DFT results

ordered Mg0.6Hg0.4Se (100) (I-4m2), film 8.5 angstroms in thickness; PBEsol; surface energy: 0.36 J/m2
Ga2AlPAs2 (Imm2), (010) surface, 5.9 Å film; PET-OMat-S (machine-learned potential); surface energy: 0.70 J/m2
SrPd2P4 (I4/mmm), (100) surface, 10.3 Å film; r2SCAN; surface energy: 0.58 J/m2
La2ScZn (110) (P4mm), film 10.0 angstroms in thickness; SevenNet-l3i5 (machine-learned potential); surface energy: 0.57 J/m2
UPt (001) (Cmcm), film 6.0 angstroms in thickness; PBEsol; surface energy: 1.70 J/m2
ordered PbS0.2Te0.8 (110) (C2/m), film 8.5 angstroms in thickness; PBEsol; surface energy: 0.39 J/m2
AgAuTe (001) (C2/m), film 11.1 angstroms in thickness; r2SCAN; surface energy: 0.31 J/m2
GeSiCSn (010) (Pmm2), film 16.9 angstroms in thickness; HSE12s (remark: doubtful: it includes the strain energy of another functional's geometry); surface energy: 1.24 J/m2
MgYPdAg (110) (F-43m), film 21.6 angstroms in thickness; HSE06 (remark: doubtful: it includes the strain energy of another functional's geometry); surface energy: 0.95 J/m2
Ga2Sn2Bi (P4/mbm), (100) surface, 12.8 Å film; r2SCAN; surface energy: 0.33 J/m2
TiNbGe (10-10) (P-62m), film 11.9 angstroms in thickness; HSE06 (remark: doubtful: it includes the strain energy of another functional's geometry); surface energy: 2.47 J/m2
RuAl2 (Fddd), (001) surface, 4.4 Å film; optB86b-vdW (remark: doubtful: it includes the strain energy of another functional's geometry); surface energy: 2.08 J/m2
V2W5 (C2/m), (001) surface, 6.9 Å film; r2SCAN; surface energy: 4.01 J/m2
Zr2CoGe (110) (P2_1/m), film 9.0 angstroms in thickness; PBEsol; surface energy: 2.22 J/m2
half-Heusler HoAuPb (110), film 4.8 angstroms in thickness; PET-OMat-S (machine-learned potential); surface energy: 0.89 J/m2
BaO (barium monoxide) (P6_3/mmc), (10-10) surface, film 15.6 angstroms in thickness; vdW-DF2 (remark: doubtful: it includes the strain energy of another functional's geometry); surface energy: 0.50 J/m2
NiBiSe (001) (P2_13), film 9.2 angstroms in thickness; LDA (remark: doubtful: it includes the strain energy of another functional's geometry); surface energy: 0.66 J/m2
CoCu2 (11-20) (P-6m2), film 3.7 angstroms in thickness; EAM (force field); surface energy: 1.93 J/m2
Y2Pd2In (P4/mbm), (100) surface, 11.5 Å film; MS-B86bl (remark: doubtful: it includes the strain energy of another functional's geometry); surface energy: 1.32 J/m2
Li2CdGe (110) (Fm-3m), film 4.5 angstroms in thickness; PBEsol; surface energy: 0.54 J/m2
Cu2SnSSe2 (Cmc21), (110) surface, 5.9 Å film; HSE06 (remark: doubtful: it includes the strain energy of another functional's geometry); surface energy: 0.33 J/m2
Fe2Ni7 (0001) (P-31m), film 18.1 angstroms in thickness; WC (remark: doubtful: it includes the strain energy of another functional's geometry); surface energy: 2.14 J/m2
NiCu8 (001) (I4/mmm), film 5.3 angstroms in thickness; MEAM (force field); surface energy: 1.41 J/m2
ScAuSnS2Se (010) (Cmcm), film 14.0 angstroms in thickness; PET-MAD-S 1.6 (machine-learned potential); surface energy: 0.24 J/m2